Computed values

r2SCAN gives Ac₄O₂Se₃F₂ (space group P-3m1) an electron effective mass of 0.63 m_0.
r²SCAN+rVV10 gives Ba₂SrI₆ (space group P-62m) an E above hull of 0.0 meV per atom, an E_coh of 3.73 eV atom⁻¹, a mass density of 5.21 g cm⁻³ and a formation energy per atom including spin-orbit coupling of -2.029 eV atom⁻¹.
r²SCAN+rVV10 gives NbSe2IBr (space group P-1) a hole density-of-states effective mass of 3.2 m_0, an effective DOS Nv (T = 300 K) of 1.5e+20 per cm³ and an energy offset between the first and second valence bands of 0.69 eV.
r²SCAN+rVV10 gives RbSnBr₂F (space group P2₁/m) an electron effective mass of 0.56 m_0.